Computed values

| formula | case | method | remark | net Bader charge on the molecule [e] | molecular bond distance d_mol [Å] | Δr_max of the host atoms [Å] | distortion energy of the glass matrix [eV] |
|---|---|---|---|---|---|---|---|
| amorphous SiO2 | one HF molecule, at one cell's bottleneck, in a ring of 9 Si and 9 O atoms, centred 2.34 Å from the nearest atom of the undisturbed glass, closest contact H to O 1.68 Å, at the transition state | r²SCAN+rVV10 | a learned potential made the glass | -0.05 | 0.947 | 0.39 | 0.18 |